formula	symmetry	case	method	remark	surface energy [J/m²]
Ga5Zr3(111) slab	Cmcm	-	r2SCAN	-	1.40
AgHf(001) slab	P4/nmm	-	r2SCAN	-	1.29
Ba2CaUO6	P21/c	(010) surface	r2SCAN	-	1.01
Al7La2(112) slab	C2/m	-	r2SCAN	-	0.96
LaPd5(10-13) slab	P6/mmm	-	r2SCAN	-	1.58
BeSnTe4Tl2(110) slab	I-42m	-	r²SCAN+rVV10	may be polar	0.55
Ca2Cl7Na3(111) slab	Cmc21	-	r2SCAN	perhaps lowered by a distortion	0.30
MoRu7	P-6m2	(0001) surface	r2SCAN	-	2.73